Computed values

With r2SCAN+D3(BJ), we obtain for CuCl3 (#12) (-1.2% uniaxial strain along [001]) a lattice constant a of 5.955 Å, a lattice constant b of 10.29 Å, a lattice constant c of 5.904 Å, a density of 3.281 g/cm³, a mean distance to the nearest neighbour of 2.328 Å and a shortest distance from Cu to its first shell of neighbours of 2.326 Å.
With HSE06+D3, we obtain for Cu2SnBr6 (#148) (at 2 GPa) (remark: without LO-TO splitting) a highest zone-center phonon frequency of 219 cm⁻¹.
Calculations on Cs2BiOF5 (#107) with HSE06 hybrid DFT yield a calculated band gap of 3.65 eV.
Calculations on LaCo2Ge2 (#139) with HSE06 hybrid DFT yield a volume of 16.8 Å³ per atom.